## Pb3CdSe4 (P4/mmm, no. 123), ε_[110] = -3%, uniaxial
MS2 results
D(E) averaged from about 0.2 eV below to about 0.2 eV above EF: 0.021 states/eV per atom